1. diffusion of the pair of substitutional Cu and a vacancy on Si sites along the (110) twin boundary in MnP-type NiSi: RPBE (remark: not checked against measurements) defect formation energy at the boundary minus that of the same defect in bulk NiSi -1.20 eV
2. Co(CH2CHCH2)(CO)3* dissociation to Co(CO)3* and CH2CHCH2* on the Si-terminated CoSi2(111) surface at a precoverage of 8.1 Cl nm⁻², A = 1.49 nm²: RPBE//rev-vdW-DF2 (remark: the surface itself rearranges; a lower path may have been missed; the reactant is unbound in this method, so this means little) forward activation barrier from the adsorbed reactant 3.20 eV